## Ga vacancy near the interface of Si3N4 on the polar faces of Al0.25Ga0.75N, IF 1, metal-face (0001) Al0.25Ga0.75N against Si3N4, depth 3.2 Å in Al0.25Ga0.75N, NN: 4 N
HSE06 results
remark: one site in one model; this method missed its lab check
effective U for charge state -1: 0.31 eV
effective U for charge state -2: 0.46 eV

## precursor complex in the gas-phase ligand metathesis of AlH(C2H5)(CH3) with Zn(C2H5)2 giving AlH(C2H5)2 and Zn(C2H5)(CH3), 2S+1 = 1
ωB97X-D3(BJ) results
Zn–C separation for the bond created by the reaction: 4.03 Å
Mayer bond order (MBO) of the Zn–C bond created during the reaction: 0.00

## hydroxylated monoclinic HfO2(001), with 7.6 bridging OH per nm², reaction O-H* + O-AlMe2* → (O)2AlMe* + CH4 (later ligand exchange; following O-H* + AlMe3 → O-AlMe2* + CH4; the grafted Al is bonded to two O and one OH of the surface), 1.06 nm² cell
r2SCAN+rVV10 results
remark: this method missed its lab check on barriers; other bonds change too
E_a,rev (from adsorbed products): 1.79 eV

## Ag in place of one Si atom in the top plane of the Mo/Si-terminated tetragonal MoSi2(110) surface
BEEF-vdW on rescaled rev-vdW-DF2 geometries results
remark: the same calculation in rev-vdW-DF2 missed its lab check on pure metals
ΔE_sub (Ag from Ag(s), Si to Si(s)): 0.63 eV

## gas-phase insertion of Ir(acac) into CH4 to form IrH(acac)(CH3), acac: acetylacetonate
transition-state theory with Eckart tunneling on ωB97M-V//ωB97X-D3(BJ) results
remark: this method missed its lab check on rates; in ωB97M-V at 300 °C it's limited by collisions, so only an upper bound; overstated, as the saddle lies below the reactants; may be far slower at low pressure
high-pressure-limit log₁₀(reaction efficiency per collision) at 100 °C: 0.0
high-pressure-limit log₁₀(reaction efficiency per collision) at 200 °C: 0.0
high-pressure-limit log₁₀(reaction efficiency per collision) at 300 °C: 0.0
high-pressure-limit log₁₀(reaction efficiency per collision) at 400 °C: 0.0

## Zn2SnO4 (P4122), with 3.12% of O replaced by F (1.5 × 10^21 cm^-3), q = 0 dopants repeated periodically, site bonded to 3 Zn and 1 Sn, r2SCAN lattice constants of the undoped host, site point group 1, spin-orbit omitted
TASK on r2SCAN geometries results
remark: not checked against measurements; another form is close in energy, and other methods may prefer it
zone-folding-corrected Fermi velocity ratio v_F(doped)/v_F(undoped band): 0.99
fraction of spectral weight remaining in the unfolded band at the Fermi surface (FS): 97 %
F contribution to the band at the Fermi level: 1.2 %
fraction of the band on the replaced host atom prior to doping, at the Fermi surface: 1.6 %

## dissociation of adsorbed AlCl3 into adsorbed AlCl2 and Cl on Al/Co-terminated CoAl(110) at a preadsorbed Co coverage of 17.6 nm⁻², 0.91 nm² surface supercell
harmonic transition-state theory on optB88-vdW//rev-vdW-DF2 results
remark: the same calculation in rev-vdW-DF2 missed its lab check on clean surfaces' barriers; no saddle was found on the path; may be too fast, as any rise to the separated fragments isn't counted; further bonds break past the saddle
log10 of the reactive uptake coefficient per gas-surface collision at T = 300 °C: 0.0

## bond-breaking step that turns adsorbed CH3N(CH)CH3 into adsorbed CH3N(CH)CH2 plus hydrogen adatom on Al/Ru-terminated RuAl(110)
harmonic transition-state theory on optB88-vdW//rev-vdW-DF2 results
remark: the same calculation in rev-vdW-DF2 missed its lab check on barriers
200 °C forward rate constant, log10(k/s⁻¹): 6.8
300 °C forward rate constant, log10(k/s⁻¹): 8.0
400 °C forward rate constant, log10(k/s⁻¹): 8.9
common logarithm of the rate constant of the back reaction in s⁻¹ per site, at 300 °C and unit coverages: 6.0

## rutile TiO2 (P42/mnm, tetragonal), iridium on the titanium site (IrTi), charge -1, atom: Ti with 6 O at 1.90 to 2.00 Å, 2.9 Å from the defect
r2SCAN ΔSCF results
remark: such values missed their lab check, which had only other elements; less sure, as charge may have moved towards the hole
E_B(Ti 2p) − E_B(Ti 2p, perfect crystal): -0.51 eV
core-hole screening component of the titanium 2p XPS chemical shift vs. the defect-free crystal: -0.34 eV

## Ge(001)-2x1:H, reaction GeCl4(g) + H* → GeCl3* + HCl(g) (exchange with a surface group; the two bonds swap partners) at a surface Ge atom, surface cell area 2.56 nm²
ωB97M-V//r2SCAN+rVV10 results
remark: not checked against measurements
ΔE_rxn from the separated reactants to the separated products: -0.53 eV

## α-Al2O3 (R-3c), Pd on Al's site, charge -1, spin 1, about C3 symmetry, nucleus: Al with 6 O at 1.81 to 1.99 Å, 3.56 Å from the atom with the most spin, mean of 3 alike
r2SCAN on HSE06 geometries results
quadrupole coupling constant C_Q(²⁷Al): -4.18 MHz
spin-up minus spin-down electron count in the atom's Voronoi cell: 0.002 electrons

## supported Sn5 cluster on low-cristobalite SiO2(101) covered with OSiMe3 at 2.4 groups/nm² and OH at 2.4 groups/nm², non-reacted adsorption configuration
r2SCAN+rVV10 results
remark: this method missed its lab check; may include a change of the surface itself; the flat form isn't level
ΔE(upright or heaped − flat-lying): -0.66 eV

## amorphous In-Zn-O with In:Zn = 1:2, Zn atom (bonded to 4 O; 2.49 Å from the defect) at an O vacancy holding two H (charge +2; as one H on metal and a hydroxyl; the missing O was bonded to 1 In and 3 Zn; nearest metals Zn at 1.7 Å, In at 1.9 Å, Zn at 2.2 Å, Zn at 2.7 Å and In at 3.3 Å)
r2SCAN results
remark: such values missed their lab check; a learned potential made the glass
QCC C_Q for Zn-67: 33.7 MHz
electric-field-gradient (EFG) asymmetry η: 0.76

## HfO2/SiO2 on Si0.75Ge0.25(001) strained to Si, Si dangling bond (backed by two Ge and one O) with added CH3 (charge 0; 1.1 Å into the amorphous SiO2 from the Si0.75Ge0.25/SiO2 interface at the channel's lower face; nearest its centre are C at 0.1 Å, H at 1.1 Å and H at 1.2 Å) in a stack
PBEsol on HSE06 geometries results
remark: atoms' shifts narrowly missed their lab check; one small model of the interface; the alloy is an ordered stand-in
defect-induced Si 2p BE shift in the initial-state approximation (one atom, 1.7 Å from the defect center): -0.07 eV
defect-induced O 1s BE shift in the initial-state approximation (one atom, 2.7 Å from the defect center): -0.11 eV
defect-induced O 1s BE shift in the initial-state approximation (one atom, 3.3 Å from the defect center): 0.03 eV
defect-induced Ge 2p BE shift in the initial-state approximation (one atom, 3.4 Å from the defect center): -0.06 eV
defect-induced O 1s BE shift in the initial-state approximation (one atom, 3.4 Å from the defect center): 0.04 eV
defect-induced O 1s BE shift in the initial-state approximation (one atom, 3.5 Å from the defect center): 0.03 eV

## gaseous WF2Cl3, name: trichlorodifluorotungsten
G0W0@ωB97X-D3(BJ)//ωB97X-D3(BJ) results
remark: not checked against measurements
binding energy of the occupied level numbered 19 from the HOMO, degenerate sets counted once: 26.0 eV
binding energy of the occupied level numbered 20 from the HOMO, degenerate sets counted once: 37.4 eV
binding energy of the occupied level numbered 21 from the HOMO, degenerate sets counted once: 37.9 eV

## 4H-SiC (P63mc), Ti on Si's site next to a vacancy of C, 4H polytype, charge -2, on the C site with 4 Si at 1.88 to 1.90 Å and the Si site with 4 C at 1.88 to 1.89 Å, atom: Si with 3 C at 1.92 to 1.96 Å and 1 Ti at 2.64 Å, 1.8 Å from the defect
HSE06 ΔSCF on r2SCAN geometries results
remark: such values missed their lab check; the frozen core may make Si's shifts 10 to 20% too large
Si 2p XPS chemical shift vs. the equivalent site in the defect-free crystal: -1.62 eV
Si 2p core-level shift with respect to the site-averaged pristine bulk value: -1.64 eV